First-principles data

Within r²SCAN+rVV10, MoOCl4 adsorbed on a full inhibitor layer of aniline (bound by aniline + OH* → C6H6N* + H2O; 4.5 per nm²) on amorphous Al2O3 with 7.2 OH per nm² (1.11 nm² cell) (remark: not checked against measurements; one patch of a glass that a learned potential made; the adsorbed precursor is ionized, so this holds only at about one per cell; the slab has a lower form) is found to have an energy change on adsorption of the intact molecule (negative if bound) of -0.77 eV. an unsupported (100) nanosheet comprising 8 cationic layers of c-HfO2 (Fm-3m) (symmetry-restricted, without adsorbates) was studied in HSE06 on r²SCAN+rVV10 geometries (remark: not checked against measurements; keeps its phase only while its symmetry is held; the k-mesh can miss a band edge), where its electron affinity from the bulk CBM, averaged over both surfaces equals 3.55 eV.